ωB97M-V//ωB97X-D3(BJ) predicts that the pre-reaction complex of the gas-phase ligand exchange NbI5 + SiH3N(CH3)2 → Nb(N(CH3)2)I4 + SiH3I (multiplicity: singlet) (remark: not checked against measurements) has an enthalpy relative to the separated reactants at 298 K of -47.7 kJ mol⁻¹.